DFT results

Q: What does r2SCAN+U give for BaO₃V (space group P1)?
A: The CBM effective mass is 9.70 m0.

Task: estimate the DFT-r2SCAN result for CsIrO₈P₂ (space group C2/m).
Answer: CBM effective mass 4.00 m0

Task: estimate the r2SCAN+U result for Ti2NbO6 (space group P-31m).
Answer: CBM effective mass 1.30 m0

Q: What does r2SCAN+rVV10 give for Br₄PuTl (space group C2/m)?
A: The CBM effective mass is 7.40 m0.

Q: What does DFT-r2SCAN give for ErFMoO₄ (space group P2₁/c)?
A: The CBM effective mass is 4.00 m0.

Q: What does DFT-r2SCAN give for As₂LaO₈Y (space group I-4)?
A: The CBM effective mass is 0.63 m0.

Q: What does DFT-r2SCAN give for YCu3S3 (space group P-31m)?
A: The CBM effective mass is 1.00 m0.

Q: What does r2SCAN+rVV10 give for Cl₈Li₂PbTi (space group P-1)?
A: The CBM effective mass is 2.20 m0.

Task: estimate the r2SCAN+U result for MgMn₂O₈P₂ (space group P1).
Answer: CBM effective mass 0.53 m0

Q: What does r2SCAN+rVV10 give for Cs₃Er₂Se₆Tb (space group C2/m)?
A: The CBM effective mass is 0.45 m0.

Task: estimate the DFT-r2SCAN result for CoGa2S4 (space group I-4).
Answer: CBM effective mass 2.70 m0

Task: estimate the r2SCAN+rVV10 result for As₃Cd₂Mg₂Rb (space group R-3m).
Answer: CBM effective mass 0.09 m0